First-principles data

Calculations on the vapor-phase ligand metathesis of RhCl(CO)2 with SiF4 giving RhF(CO)2 and SiClF3 with ωB97X-D3(BJ) yield a newly formed Rh–F bond distance in product 1 of 1.90 Å, a Mayer bond order of the first product's new rhodium–fluorine bond of 0.62, a first product's Hirshfeld charge on rhodium of 0.34 e, a Si-Cl bond length in the second product (bond formed by the reaction) of 2.00 Å, a MBO of the newly formed Si–Cl bond in product 2 of 1.28 and a q(Si) (Hirshfeld, second product) of 0.59 e.